r²SCAN predicts that MnNi3La2Ge4 (P-4m2) has an elastic stiffness c33 of 158.1 GPa, an elastic stiffness c44 of 70.39 GPa, a largest single-site spin moment (m_max) of 3.818 Bohr magnetons, a VRH Poisson's ratio of 0.283, a longitudinal sound velocity v_l (polycrystalline) of 4.910 km/s and a transverse acoustic velocity v_T in polycrystalline form of 2.702 km/s.

r²SCAN predicts that ScCd2CuTe4 (I-42m) (at the lattice parameters of CuCd2GaTe4) has an elastic stiffness c33 of 64.90 GPa, an elastic stiffness c44 of 14.59 GPa, a VRH Poisson's ratio of 0.411, a longitudinal sound velocity v_l (polycrystalline) of 3.531 km/s, a transverse acoustic velocity v_T in polycrystalline form of 1.370 km/s and a Debye temperature Θ_D from the average sound velocity of 147.0 K.